Calculated properties

With DFT-PBEsol, we obtain for CsUTiTe5 (Pmma) (+2.4% biaxial strain in the (001) plane, other dimensions held) an avg. NN distance r$_{NN}$ of 3.035 Å, a minimum first-shell coordination distance d$_{min}$ of Ti of 2.778 Å and a longest Ti–neighbour distance in the first coordination sphere of 3.106 Å. Calculations on monoclinic TaPCl (Cm) (+2% (001) biaxial strain, out-of-plane dimension fixed) with r²SCAN+D3(BJ) yield an avg. NN distance r$_{NN}$ of 2.436 Å, a minimum first-shell coordination distance d$_{min}$ of Ta of 2.428 Å and a longest Ta–neighbour distance in the first coordination sphere of 2.729 Å.